Within LAK on r2SCAN geometries, an O atom (bonded to 1 In, 1 Ga and 2 Zn; 3.13 Å from the defect) at interstitial H (charge -1; as H on metal; nearest metals Zn at 1.6 Å, Zn at 1.8 Å, In at 2.6 Å, Ga at 3.1 Å and Ga at 3.4 Å) in amorphous In-Ga-Zn oxide (In:Ga:Zn = 2:3:1) (remark: such values missed their lab check; a learned potential made the glass; usually not the lowest form at this charge; includes a lasting rearrangement of the glass) is found to have a ¹⁷O quadrupole coupling constant (C_Q) of 1.84 MHz. An O atom (bonded to 2 In and 2 Zn; 2.36 Å from the defect) at an O vacancy (charge +2; the missing O was bonded to 2 In, 1 Ga and 1 Zn; nearest metals Ga at 1.6 Å, Zn at 1.9 Å, In at 2.5 Å, In at 2.7 Å and In at 3.3 Å) in amorphous 2:1:2 indium-gallium-zinc oxide was studied in r2SCAN meta-GGA (remark: such values missed their lab check; a learned potential made the glass; includes a lasting rearrangement of the glass), where its ¹⁷O quadrupole coupling constant (C_Q) equals -3.07 MHz and its ηQ equals 0.73.